DFT results

| Crystal | Case | Method | Remark | Sole stable charge state within the Si$_{0.75}$Ge$_{0.25}$ band gap [e] |
|---|---|---|---|---|
| O_i near the SiO$_2$/Si-strained Si$_{0.75}$Ge$_{0.25}$(001) interface | interface 1, 1.9 Å into a-SiO$_2$, charge +1: bonded to 1 Ge + 2 Si, charge -2: bonded to 2 Si | HSE06 hybrid DFT | one site in one model; shallow levels aren't counted | 0.00 |